Calculations on rhombohedral BiAlO3 in R3c (+3.6% shear strain between [0001] and [1-100]) with PBE (remark: doubtful) yield a mh* (harmonic average over directions) of 1.671 m_0.